formula, space group, theory, remark, "E_mix (ref. Nb2Mn3Ge and Nb2Mn3Si, both P63/mmc) [meV per atom]"
GeMn6Nb4Si, "P-3m1, No. 164", hybrid DFT (HSE06), doubtful, -6.940